DFT results

Q: What does DFT-r2SCAN give for Pb4SSeTe2 [No. 25] (-1.6% equibiaxial strain in (010)) (remark: doubtful)?
A: The hole effective mass m_h* harmonically averaged over directions is 0.112 m_0.

Q: What does DFT (LDA) give for Ca3PF3 [Pm-3m]?
A: The hole effective mass m_h* harmonically averaged over directions is 0.476 m_0.

Q: What does GLLB-SC give for ZnAl2ZrN4 [Pm] (at 9 GPa) (remark: doubtful)?
A: The hole effective mass m_h* harmonically averaged over directions is 2.271 m_0.

Task: estimate the optB88-vdW result for GeBi2Sb2Te7 [No. 156] (-2.4% equibiaxial strain in (0001)).
Answer: hole effective mass m_h* harmonically averaged over directions 0.119 m_0, total energy per atom referenced to zero strain 8.246 meV per atom and avg. in-plane stress (+ = tension) -1.638 GPa